When cubic double perovskite Sr2AlNbO6 is calculated with MS-B86bl, the cell volume per atom is 12.1 Å3/atom. We ran r²SCAN on ordered Sr2.5Ca0.5Ag2Hg in C2/m, #12 and found that its cell volume per atom is 29.4 Å3/atom.